thortveitite-type Sc2Ge2O7 (space group C2/m), at 12 GPa by r²SCAN50 -> calculated band-gap energy 10.12 eV